r2SCAN run on Rb2KPaF8 (I-4m2) finished: formation energy = -3.65 eV/atom